Within PET-OMAD-S (machine-learned potential), a (11-20) slab of TaTiSi2 (P-6m2) (film 8.7 angstroms in thickness) is found to have a surface energy σ of 1.94 J m-2.
The (10-10) surface of Hf2ZrCN2 (P-3m1) (11.3 Å film) was studied in DFT-PBE, where its surface energy σ equals 2.66 J m-2.
A (100) slab of bismuth phosphate (Cmcm) (film 10.5 angstroms in thickness) was studied in MACE-MPA-0 (machine-learned potential), where its surface energy σ equals 0.43 J m-2.
A (100) slab of NiPtCo (P4/nmm) (film 6.6 angstroms in thickness) was studied in EAM (force field), where its surface energy σ equals 2.56 J m-2.